Calculated properties

With HSEsol, we obtain for CoNi3Si4Yb2 in C222 (remark: doubtful: it includes the strain energy of another functional's geometry) a mixing energy relative to YbNi2Si2 and YbCo2Si2 in the I4/mmm structure of -33.27 meV/atom.